First-principles data

Compound; Symmetry; lab value; Method; Remark; Calculated band gap [eV]
C8H16CuN8Ni; P-1; -; HSE06; -; 4.0
Sn2Bi2Po5; P-3m1; -; HSE06; -; 0.1
Mg2GaAl; C2/m; -; r2SCAN; -; 0.0
ReBr2Cl3; P-1; -; HSE06; -; 0.4
NaTl2Cu2F7; I4/mmm; -; r2SCAN; -; 0.0
Ba5SrLa2Fe4O15; Cc; -; HSE06; -; 3.9
NiPd4Pt2; Cmmm; -; HSE06; -; 0.0
NaInThBr6; P-31c; -; HSE06; -; 3.6
CdTaSbO6; P-31c; -; HSE06; -; 4.3
A-site-ordered perovskite SrCu3Ti4O12; -; -; r²SCAN+U; -; 1.9
AgAuF3; Pmmn; -; HSE06; -; 1.9
CaTbCuSe3; Cmcm; -; HSE06; 4f levels left out; 1.8
ZrTaMo; Imma; -; r2SCAN; -; 0.0
Cs2NpNb3O12; R-3m; -; r2SCAN; -; 1.0
Li2Ti2O5; C2/m; -; HSE06; -; 5.0
PbFCl-type NdSF; -; optical gap = 2.6 eV (tetragonal, PbFCl type, diffuse reflectance); HSE06; 4f levels left out; 2.1